Calculated properties

Task: estimate the vdW-DF2 result for imidazole adsorbed on Ru(0001), with a quarter layer of O in hcp hollows (2×2) (0.99 intact molecules per nm²) (remark: not checked against measurements).
Answer: electronic adsorption energy ΔE_ads, exothermic negative -1.29 eV

Task: estimate the ωB97M-V//r2SCAN+rVV10 result for InEt3 adsorbed on hydroxylated α-Al2O3(0001), with 15.3 bridging OH per nm² (coverage 0.73 per nm², intact) (remark: not checked against measurements).
Answer: electronic adsorption energy ΔE_ads, exothermic negative -1.48 eV

Q: What does RPBE-D3//r2SCAN+rVV10 give for XeF2 adsorbate on Si(110) with a complete Si–H termination layer (0.80 intact molecules per nm²) (remark: not checked against measurements; at best metastable, as a reacted form is lower in r2SCAN+rVV10)?
A: The electronic adsorption energy ΔE_ads, exothermic negative is -0.19 eV.

Q: What does optB88-vdW//rev-vdW-DF2 give for CH3F on the (321) surface of molybdenum (remark: the same calculation in rev-vdW-DF2 missed its lab check)?
A: The adsorbate binding energy (negative = attractive) is -0.54 eV and the formation energy E_f with respect to gaseous CH4, HF and H2 is 0.54 eV.

Q: What does ωB97M-V//r2SCAN+rVV10 give for phenol adsorbed on hydroxylated anatase TiO2(001), with 4.7 terminal OH per nm² (coverage 0.78 per nm², intact) (remark: not checked against measurements; the real surface's reconstruction is left out)?
A: The electronic adsorption energy ΔE_ads, exothermic negative is -0.96 eV.

Q: What does rev-vdW-DF2//r2SCAN+rVV10 give for benzene adsorbed on β-Si3N4(0001) with 6.0 NH2 and 6.0 NH per nm² (0.67 intact molecules per nm²) (remark: not checked against measurements)?
A: The electronic adsorption energy ΔE_ads, exothermic negative is -0.31 eV.

Q: What does vdW-DF2 give for MeNH2 adsorbed on bare cubic TaN(100), distorted (coverage 0.65 per nm², intact) (remark: the same calculation in r2SCAN+rVV10 missed its lab check; the thin slab distorts; the surface is metastable, as it has a lower form)?
A: The electronic adsorption energy ΔE_ads, exothermic negative is -1.29 eV.

Task: estimate the RPBE-D3//r2SCAN+rVV10 result for 1,2,4-triazole adsorbed on amorphous SiO2 with 4.1 OH per nm² (0.69 intact molecules per nm²) (remark: the same calculation in r2SCAN+rVV10 missed its lab check; distant slab atoms move, so it may depend on the cell's size; one small patch, and a learned potential made the glass; the surface is metastable, as it has a lower form).
Answer: electronic adsorption energy ΔE_ads, exothermic negative -1.10 eV